Calculated properties

[r²SCAN] LaAuS2O (P2_1, no. 4) (remark: doubtful: the cell and its end members may not have kept one structure): energy of mixing from LaAuO3 and LaAuS3 in the P21/m structure = 54.91 meV/atom